First-principles data

Crystal; Space group; Case; Theory; Remark; mh* (harmonic average over directions) [m₀]
CaSnO3; R-3; -1.5% biaxial strain in the (0001) plane; TASK; doubtful; 2.467